## amorphous Si₂₈B₂₄N₅₄C₈H₁₀ cell representing SiBCN with 8 at.% H, reaction B-N + NH3 → B-NH2 + H-N of one molecule with one B-N bond, at one 1.51 Å bond selected for low product energy, attacked B coordinated by 3 N, leaving N by 1 B and 2 Si, its other bonds at 96° and 105° to the breaking bond
r2SCAN on r2SCAN+rVV10 geometries results
remark: barely checked against measurements; the glass is a bond-switching model; other bonds change too; this glass's gap and easiest reactions may be those of defects; probably about 0.2 eV too low, to judge by coupled cluster on molecules; the search may have missed a lower form
transition-state energy (relative to the free gas and the empty glass): 6.69 eV
activation barrier (from the molecule's lowest state beside the bond): 7.08 eV

## pristine Mo(110), reaction [C4H9S]* + AlEt3 → Et* + [C4H9S]AlEt2 (AlEt3 = triethylaluminium) at a full inhibitor layer of butanethiol (bound by BuSH → C4H9S* + ½ H2; 5.9 per nm²), cell footprint 1.54 nm²
r2SCAN+rVV10 results
remark: not checked against measurements; from a constrained structure, not a true saddle
transition-state energy (relative to the separated reactants): 3.22 eV
activation barrier (from the adsorbed state): 3.78 eV

## Si₂₇C₁₈O₄₅H₅₄ model of organosilicate glass (SiCOH) with a methyl-to-silicon ratio of 2:3, reaction Si-CH3 + H2S → Si-SH + CH4 of one molecule with one Si-CH3 bond, 3 typical bonds, averaged
rev-vdW-DF2 on r2SCAN+rVV10 geometries results
remark: barely checked against measurements; the glass is a bond-switching model; probably about 0.2 eV too low, to judge by coupled cluster on molecules
transition-state energy (relative to the free gas and the empty glass): 2.25 eV
activation barrier (from the molecule's lowest state beside the bond): 2.47 eV

## bare W(110), reaction Hf(NO3)4 → HfN4O12* (with its ring open) at a full inhibitor layer of bis(dimethylamino)dimethylsilane (bound by SiMe2(NMe2)2 → SiC4H12N* + C2H6N*; 1.3 per nm²), 1.48 nm² cell
rev-vdW-DF2//r2SCAN+rVV10 results
remark: not checked against measurements
transition-state energy (relative to the separated reactants): -2.51 eV

## pristine Ru(0001), reaction Ru(EtCp)2 → C14H17Ru* + H* (by C-H scission; Ru(EtCp)2 = bis(ethylcyclopentadienyl)ruthenium) at a full inhibitor layer of diethyl sulfide (bound by Et2S → C2H5S* + C2H5*; 2.5 per nm²), cell footprint 1.57 nm²
r2SCAN+rVV10 results
remark: not checked against measurements; an unconfirmed saddle; the inhibitors move aside, over an unknown barrier
transition-state energy (relative to the separated reactants): 0.69 eV
activation barrier (from the adsorbed state): 1.49 eV
shift of the transition-state energy by the inhibitor (inhibited less uninhibited surface, each at its best site): 2.98 eV

## non-crystalline SiO₂ with 4.1 surface OH groups per square nanometer, reaction O-H* + HfCl4 → O-HfCl3* + HCl at a full inhibitor layer of dichlorodimethylsilane (bound by SiMe2Cl2 + H* → SiC2H6Cl* + HCl; 2.8 per nm²), cell footprint 1.45 nm²
ωB97M-V//r2SCAN+rVV10 results
remark: not checked against measurements; one patch of a glass that a learned potential made; the slab has a lower form
transition-state energy (relative to the separated reactants): 0.16 eV
activation barrier (from the adsorbed state): 0.74 eV
shift of the transition-state energy by the inhibitor (inhibited less uninhibited surface, each at its best site): 0.87 eV
reaction energy (from the separated reactants to the adsorbed products): -0.28 eV
reaction energy (from the separated reactants to the separated products): 0.15 eV

## non-crystalline Ta₂O₅ with 4.7 surface OH groups per square nanometer, reaction [C5H13O2Si]* + Ru(tmm)(CO)3 → [C5H13O2Si]Ru(tmm)(CO)2* + CO (Ru(tmm)(CO)3 = tricarbonyl(trimethylenemethane)ruthenium) at a full inhibitor layer of trimethoxy(propyl)silane (bound by Si(nPr)(OMe)3 + H* → SiC5H13O2* + CH4O; 1.6 per nm²), cell footprint 1.27 nm²
HSE06-D3(BJ)//r2SCAN+rVV10 results
remark: not checked against measurements; an unconfirmed saddle; one patch of a glass that a learned potential made; the slab has a lower form
transition-state energy (relative to the separated reactants): 1.23 eV
activation barrier (from the adsorbed state): 1.98 eV

## a-Si₃N₄ with an areal density of 4.3 per nm² for NH₂ and 4.3 per nm² for NH, reaction N-H* + HfCl4 → N-HfCl3* + HCl at a full inhibitor layer of dichlorodimethylsilane (bound by SiMe2Cl2 + H* → SiC2H6Cl* + HCl; 2.6 per nm²), cell footprint 1.16 nm²
rev-vdW-DF2//r2SCAN+rVV10 results
remark: not checked against measurements; its edge-sharing tetrahedra may be unusually reactive; one patch of a glass that a learned potential made; the slab has a lower form
transition-state energy (relative to the separated reactants): 0.93 eV
activation barrier (from the adsorbed state): 1.46 eV
shift of the transition-state energy by the inhibitor (inhibited less uninhibited surface, each at its best site): 2.00 eV
reaction energy (from the separated reactants to the adsorbed products): 0.11 eV
reaction energy (from the separated reactants to the separated products): 0.43 eV

## pristine Ir(111), reaction Ru(tmm)(CO)3 → C7H5O3Ru* + H* (by C-H scission; Ru(tmm)(CO)3 = tricarbonyl(trimethylenemethane)ruthenium), cell footprint 1.02 nm²
optB88-vdW//r2SCAN+rVV10 results
remark: r2SCAN+rVV10 missed its lab check on barriers
transition-state energy (relative to the separated reactants): -2.09 eV

## glassy TiO₂, reaction Ti-O + NH3 → Ti-NH2 + H-O of one molecule with one Ti-O bond, one site picked for a low-lying product, d(Ti–O) = 1.79 Å, ∠Ti–O–Ti = 138°, attacked Ti bound to 5 O, leaving O to 2 Ti
PBE0-D3(BJ) on r2SCAN+rVV10 geometries results
remark: barely checked against measurements; a learned potential made the glass; other bonds change too; probably about 0.2 eV too low, to judge by coupled cluster on molecules; the search is unsure in glasses with a metal; the attacked bond doesn't fully break
transition-state energy (relative to the free gas and the empty glass): 0.83 eV
activation barrier (from the molecule's lowest state beside the bond): 1.64 eV

## amorphous HfO2 with 6.7 OH per nm², reaction O-H* + HfCp(NMe2)3 → O-Hf(C5H5)(NMe2)2* + HNMe2 (HfCp(NMe2)3 = (cyclopentadienyl)tris(dimethylamido)hafnium) at a full inhibitor layer of isopropanol (bound by iPrOH + OH* → C3H7O* + H2O; 5.0 per nm²), less one molecule per cell,, 1.19 nm² cell
optB88-vdW//r2SCAN+rVV10 results
remark: not checked against measurements; from a constrained structure, not a true saddle; one patch of a glass that a learned potential made
transition-state energy (relative to the separated reactants): 3.37 eV
activation barrier (from the adsorbed state): 4.32 eV
shift of the transition-state energy by the inhibitor (inhibited less uninhibited surface, each at its best site): 5.11 eV

## SiN:H (Si-rich, amorphous, H content 13 at.%, model Si₅₂N₅₆H₁₆), reaction Si-H + H2O → Si-OH + H2 of one molecule with one Si-H bond, at one 1.48 Å bond picked as typical, with the attacked Si bonded to 1 H, 2 N and 1 Si, and the leaving H to 1 Si
PBE0-D3(BJ) on r2SCAN+rVV10 geometries results
remark: barely checked against measurements; the glass is a bond-switching model; probably about 0.2 eV too low, to judge by coupled cluster on molecules
transition-state energy (relative to the free gas and the empty glass): 1.39 eV
activation barrier (from the molecule's lowest state beside the bond): 1.53 eV

## non-crystalline Al₂O₃ with 7.2 surface OH groups per square nanometer, reaction O-H* + MoF6 → O-MoF5* + HF at a full inhibitor layer of acetic acid (bound by AcOH + OH* → C2H3O2* + H2O; 5.4 per nm²), cell footprint 1.11 nm²
rev-vdW-DF2//r2SCAN+rVV10 results
remark: not checked against measurements; from a constrained structure, not a true saddle; its electronic state is in doubt; one patch of a glass that a learned potential made; the constraint may raise the top; the reference layer relaxed to a lower form; the slab has a lower form; the true top may be higher
transition-state energy (relative to the separated reactants): 2.60 eV
activation barrier (from the adsorbed state): 2.85 eV
shift of the transition-state energy by the inhibitor (inhibited less uninhibited surface, each at its best site): 3.44 eV

## hydroxylated monoclinic ZrO2(-111), with 4.5 bridging OH per nm², reaction HfCpCl3 → Hf(C5H5)Cl2* + Cl* (HfCpCl3 = trichloro(cyclopentadienyl)hafnium), 1.33 nm² cell
ωB97M-V//r2SCAN+rVV10 results
remark: r2SCAN+rVV10 missed its lab check on barriers
transition-state energy (relative to the separated reactants): -2.37 eV

## clean TiN(100) surface, reaction RuCp2 → C10H9Ru* + H* (by C-H scission, on the surface's metal atoms; RuCp2 = bis(cyclopentadienyl)ruthenium) at a full inhibitor layer of bis(dimethylamino)dimethylsilane (bound by SiMe2(NMe2)2 → SiC4H12N* + C2H6N*; 1.1 per nm²), less one molecule per cell,, cell footprint 1.78 nm²
optB88-vdW//r2SCAN+rVV10 results
remark: not checked against measurements; an unconfirmed saddle
transition-state energy (relative to the separated reactants): 0.15 eV
activation barrier (from the adsorbed state): 1.03 eV
shift of the transition-state energy by the inhibitor (inhibited less uninhibited surface, each at its best site): -0.53 eV

## pristine Cu(111), reaction [C6H13S]* + Ru(EtCp)2 → EtCp* + [C6H13S]Ru(EtCp) (Ru(EtCp)2 = bis(ethylcyclopentadienyl)ruthenium) at a full inhibitor layer of hexanethiol (bound by HexSH → C6H13S* + ½ H2; 6.1 per nm²), less one molecule per cell,, cell footprint 1.48 nm²
r2SCAN+rVV10 results
remark: not checked against measurements; a lower path may exist; an inhibitor lifts off the surface, over an unknown barrier; from a constrained structure, not a true saddle
transition-state energy (relative to the separated reactants): 5.47 eV
activation barrier (from the adsorbed state): 6.14 eV

## wurtzite-type CoO(0001) surface with a bridging OH coverage of 5.7 nm⁻² (model of the native oxide of Co), reaction Ru(tmm)(CO)3 → C7H5O3Ru* + H* (by C-H scission, and then H2O leaves to the gas; Ru(tmm)(CO)3 = tricarbonyl(trimethylenemethane)ruthenium) at a full inhibitor layer of acetylacetone (enol) (bound by Hacac + OH* → C5H7O2* + H2O; 2.8 per nm²), less one molecule per cell,, cell footprint 1.40 nm²
rev-vdW-DF2//r2SCAN+rVV10 results
remark: not checked against measurements; an unconfirmed saddle; other bonds change too; this method nearly closes the oxide's gap
transition-state energy (relative to the separated reactants): 0.20 eV
activation barrier (from the adsorbed state): 0.68 eV
shift of the transition-state energy by the inhibitor (inhibited less uninhibited surface, each at its best site): -0.13 eV